According to SevenNet-0 (machine-learned potential), Sc2Sr2O5 [C2/m] has a lowest optical phonon at the zone centre (negative if imaginary) of 97.59 cm⁻¹.
According to r2SCAN, a neutral N monovacancy (VN) (next to 2 Hf and 4 Ti) in Ti4HfC2N3 [C2/m] (30-atom simulation cell, with respect to the elemental phases) (remark: doubtful) has a formation energy of 3.16 eV.
According to HSE06+D3, Mg2SbAsSe6 [R3] has a median energy of the optical transitions of 5.598 eV and an energy of mixing from MgSbSe3 and MgAsSe3 in the R-3 structure of 1.973 meV/atom.
At the HSE06 level, substitutional Sb on the W site (SbW) in Mo2WSe2Te4 [P-6m2] (1 of 4 replaced) (remark: doubtful: it includes the strain energy of another functional's geometry) shows a substitution energy of 3.42 eV.
At the r2SCAN level, Ta3Ge2 [P4/mbm] shows a formation energy of -0.32 eV/atom.
According to HSE06, GaNi2AgF8 [Cmmm] has a magnetic moment of 0.33 μB/atom.
At the PET-OMAD-S+D3(BJ) (machine-learned potential) level, Ga3TeSeS [Cm] shows a shear modulus (Hill average) of 21.39 GPa, a Young's modulus (Hill average) of 53.72 GPa and a Poisson's ratio (Hill average) of 0.256.
According to r2SCAN+SOC, CuScGe(10-10) surface [P-62m] (11.1 Å thick layer) has a density of states within about 0.2 eV of the Fermi level of 0.271 states/eV per atom.